DFT results

## NbCdGa2 (P4/mmm)
RPA@r²SCAN results
formation energy from the elements: -0.09 eV atom⁻¹

## hexagonal BaZnGe (No. 194), with the lattice vectors of CaZnGe
DFT-PBEsol results
D(E) averaged from about 0.2 eV below to about 0.2 eV above E$_{F}$: 0.210 states/eV per atom

## ZrV4W (F-43m)
MACE-MPA-0 (machine-learned potential) results
G$_{VRH}$: 60.74 GPa
polycrystalline Young's modulus (Hill): 165.0 GPa
C11: 259.4 GPa
C12: 160.6 GPa
C44: 69.71 GPa
polycrystalline Poisson's ratio ν (Hill average): 0.358

## hexagonal ScZr$_{3}$ (No. 187)
DFT-HSE06 results
D(E) averaged from about 0.2 eV below to about 0.2 eV above E$_{F}$: 0.756 states/eV per atom
average band velocity magnitude at E$_{F}$: 3.130 10⁵ m/s
G$_{VRH}$: 49.53 GPa
polycrystalline Young's modulus (Hill): 124.5 GPa
C11: 158.9 GPa
C12: 52.58 GPa

## orthorhombic Zr$_{2}$Ta$_{2}$CoIrSi$_{4}$ (No. 21)
PBEsol+SOC results
D(E) averaged from about 0.2 eV below to about 0.2 eV above E$_{F}$: 0.885 states/eV per atom
maximum site-projected spin moment: 0.853 Bohr magnetons
maximum absolute site-resolved orbital moment m$_{orb}$: 0.082 Bohr magnetons

## trigonal Na$_{2}$ThCl$_{6}$ (No. 162)
rVV10 results
C33: 19.31 GPa
C44: 4.32 GPa
ω$_{max}$(Γ) of the simulation cell: 281.4 cm-1
polycrystalline Poisson's ratio ν (Hill average): 0.296

## monoclinic Cu$_{2}$MgSiS$_{3}$Te (No. 8)
r²SCAN+rVV10 results
remark: doubtful
m$_{h}$* (harmonic average over directions): 0.833 m₀

## Cs2MgSiTe4 (I-42m, No. 121)
DFT (LDA) results
cell volume per atom: 35.3 Å³ per atom